Computed values

Q: What does r²SCAN+rVV10 give for the (10-14) face of SrGa2Sb2 (strontium gallium antimonide) (R-3m, rhombohedral) (Ga termination above SrSb2)?
A: The vertical relaxation of surface gallium (negative towards the centre of the slab) is -1.30 Å.

Task: estimate the r²SCAN+rVV10 result for the (100) surface of BaSm2S4 (Pnma) (ending in Ba over S).
Answer: vertical relaxation of surface barium (negative towards the centre of the slab) -0.31 Å

Q: What does r²SCAN+rVV10 give for the (11-2) surface of C3H5LiO4 (P21/c) (ending in H (out of Li2H5CO) over Li2H4CO (out of Li2H5CO) and HO3)?
A: The vertical relaxation of surface hydrogen (negative towards the centre of the slab) is 0.02 Å.

Q: What does r²SCAN+U give for the (1 1 0) face of FeSbO2F2 (C2/c, monoclinic) (half a layer of F termination above half a layer of Fe, F, half a layer of F and SbO)?
A: The vertical relaxation of surface fluorine (negative towards the centre of the slab) is 0.27 Å.